crystal	space group	method	atomic volume [Å^3/atom]
CsAgBr3	Cmc21	r²SCAN	33.3